Simulation summary

K2PdS2 [Pbam, #55]
functional: LDA (VWN)
hole effective mass mh* harmonically averaged over directions: 1.311 m_0

ordered Al2Sn0.5Si0.5Te [I-4, #82], on the lattice of Al4SnSiSe2
functional: mBEEF
hole effective mass mh* harmonically averaged over directions: 0.273 m_0